Computed values

At the transition-state theory on optB88-vdW//r2SCAN+rVV10 level, MoO2Cl2 adsorbed on a full inhibitor layer of octylphosphonic acid (bound by OctPO3H2 + OH* → PC8H18O3* + H2O; 4.1 per nm²), less one molecule per cell, on amorphous SiO₂ with 4.1×10¹⁴ OH/cm² (1.45 nm² supercell) (remark: not checked against measurements; one patch of a glass that a learned potential made; the reference layer relaxed to a lower form; the slab has a lower form; with estimated vibrations) shows a log10 of the rate constant for non-dissociative desorption in s⁻¹ at 250 °C of 12.7.
According to transition-state theory on r2SCAN+rVV10, Mo(CO)6 adsorbed on a full inhibitor layer of benzotriazole (bound by benzotriazole → C6H4N3* + ½ H2; 5.0 per nm²), less one molecule per cell, on pristine (100) surface of TiN (10 Pa gas pressure, 1.78 nm² cell) (remark: not checked against measurements; with estimated vibrations) has a log10(θ) at adsorption-desorption equilibrium for the intact molecule, 250 °C, reactions ignored of -9.6.